Calculated properties

TeSe (#1)
functional: optB86b-vdW
theoretical density: 5.94 g/cm³
decomposition energy ΔE_d (compound minus competing phases): 5 meV per atom

ordered K₀.₅Li₀.₅F (#129)
functional: the RPA on formation and cohesion (on r2SCAN's orbitals)
ΔE_f^RPA: -3.036 eV per atom

Cu3Mo2O8(OH)2 (P-1)
functional: r2SCAN+U
spin-spiral stabilization energy relative to the most stable collinear configuration: 0.0 meV per magnetic atom
canting angle from collinear alignment of the spin spiral's closest spins that rotate relative to each other: 0.00 deg
twist rate of the spin spiral: 0 ° per nm

ordered Ge₀.₃₁₂₅Si₀.₆₈₇₅ (#1), (110) facet
functional: DFT (r2SCAN)
remark: may be polar
surface energy σ: 1.48 J/m^2